r2SCAN+SOC predicts that rhombohedral BaAu$_6$Si$_8$ (R-3, No. 148) has a density of states within about 0.4 eV of the Fermi level of 0.337 states/eV per atom.

r2SCAN meta-GGA predicts that Sr2Pt4PdGa3 (P-4m2) has a lattice constant a of 4.219 Å and a lattice constant c of 10.96 Å.